| Formula | Symmetry | Functional | Result |
|---|---|---|---|
| Zn6ZrMg5 | Cmmm, orthorhombic | r²SCAN | electronic density of states at the Fermi level N(E_F) 0.33 per eV per atom |
| Y8P3NSe3 | R-3m, rhombohedral | r²SCAN | imaginary dielectric function ε_2 (interband only) at 3 eV 7.1; imaginary dielectric function ε_2 (interband only) at 5 eV 6.3 |
| Al2InKCl8 | R-3, rhombohedral | r2SCAN+rVV10 | m_h (∥ ab) 7.8 m_0; effective hole mass along the crystallographic c axis 42 m_0 |
| CuMnTi2 | P4/mmm, tetragonal | r²SCAN | cell volume per atom 13.6 Å³ per atom |
| TcBa2Li2O6 | R-3m, rhombohedral | HSE | theoretical smallest valence-to-conduction band separation at the same k-point 1.46 eV |
| Mn2Cu5O10 | P-1, triclinic | r2SCAN+U | K/G 1.79; v_l 4.90 km/s; transverse sound velocity 2.77 km/s; average acoustic velocity 3.08 km/s; Debye temperature (Θ_D) 405 K; lower limit of lattice thermal conductivity 1.1 W/mK |
| NiCo6Fe | Amm2, orthorhombic | r²SCAN | volume dependence of the magnetic moment, ∂ln m/∂ln V 0.59; bulk modulus (K) 198 GPa |
| Cs2AgCaBr5 | Cmc21 | HSE | theoretical smallest valence-to-conduction band separation at the same k-point 4.18 eV; theoretical band-gap energy (incl. SOC) 4.15 eV |